Computed values

Within r²SCAN, ZnBa2SeO6 [R-3m, no. 166] is found to have a volume of 13 A^3/atom.
Sr2SbTaO6 [Fm-3m, no. 225] (under 6 GPa pressure) was studied in PET-OMAD-S (machine-learned potential), where its volume equals 14 A^3/atom.
Within SevenNet-l3i5 (machine-learned potential), DyIrInGa4 intermetallic [P4/mmm, no. 123] is found to have a volume of 19 A^3/atom.
Within SevenNet-l3i5 (machine-learned potential), AlIn2N2P [Imm2] is found to have a volume of 17 A^3/atom.
Within PBEsol, Ta2NbC3 (tantalum niobium carbide) [Cmcm, no. 63] is found to have a volume of 11 A^3/atom.
Cu3In2Sb (copper indium antimonide) [Amm2, no. 38] was studied in PET-OMAD-S (machine-learned potential), where its volume equals 18 A^3/atom.
Within r²SCAN, MnSnGe (manganese tin germanide) [I4mm, no. 107] is found to have a volume of 19 A^3/atom.
Ta2Re7 intermetallic [P-3m1, no. 164] was studied in MACE-MPA-0 (machine-learned potential), where its volume equals 16 A^3/atom.